At the DFT-PBE level, a (110)-oriented surface of cubic HfFeSe in No. 216 (t_film = 8.1 Å) (remark: doubtful) shows a surface energy of 1.33 J/m².
At the DFT-PBE level, the (10-10) surface of MgZnSe2 in P63mc (10.8 Å film) shows a surface energy of 0.41 J/m².
According to MACE-MPA-0 (machine-learned potential), a (110)-oriented surface of cubic YCu in No. 221 (t_film = 14.8 Å) has a surface energy of 0.96 J/m².
At the DFT-PBEsol level, the (11-20) surface of ScNbC2 in R-3m (7.9 Å film) shows a surface energy of 3.26 J/m².
According to optB88-vdW, a (101̄0)-oriented surface of hexagonal GaVC₂ in No. 186 (t_film = 8.6 Å) (remark: doubtful: it includes the strain energy of another functional's geometry) has a surface energy of 1.86 J/m².
According to PET-OMat-S (machine-learned potential), the (100) surface of In2GaSb3 in I-4m2 (9.2 Å film) has a surface energy of 0.37 J/m².
At the r2SCAN+rVV10 level, a (110)-oriented surface of rock-salt magnesium monoxide (t_film = 9.0 Å) (remark: doubtful: it includes the strain energy of another functional's geometry) shows a surface energy of 2.64 J/m². Experiment gives MgO (Fm-3m) a mean surface energy of 1 J/m² (298 K, in vacuum or inert gas).
At the DFT-PBEsol level, a (112̄0)-oriented surface of trigonal TiMoAlC in No. 164 (t_film = 6.0 Å) shows a surface energy of 2.81 J/m².
According to DFT-PBE, a (001)-oriented surface of cubic In₂PAs in No. 198 (t_film = 11.1 Å) has a surface energy of 0.39 J/m².
At the DFT-PBEsol level, the (10-10) surface of wurtzite AlP in P63mc (10.0 Å film) shows a surface energy of 0.87 J/m².
According to rSCAN, the (010) surface of WMoSi4 in P21/m (4.5 Å film) (remark: doubtful: it includes the strain energy of another functional's geometry) has a surface energy of 2.26 J/m².
At the DFT-PBE level, the (001) surface of NaYBi in I4/mmm (8.3 Å film) (remark: doubtful: it includes the strain energy of another functional's geometry) shows a surface energy of 0.17 J/m².